First-principles data

According to r²SCAN, Mo at the Σ5 (210)[001] symmetric tilt grain boundary in fcc Rh (substituting for Rh 1.9 Å from the boundary plane, one solute atom per 0.81 nm²) (remark: this method missed its lab check) has a segregation energy from a substitutional site in bulk Rh (negative if bound) of 0.10 eV.